Calculated properties

Calculations on Sc3MnGa3 (space group C2/m) with DFT (r2SCAN) yield a Sc 3d PDOS at EF (states/eV/Sc atom) of 0.67, a Mn 3d PDOS at EF (states/eV/Mn atom) of 0.38, a Ga 4s PDOS at EF (states/eV/Ga atom) of 0.012 and a Ga 4p PDOS at EF (states/eV/Ga atom) of 0.24.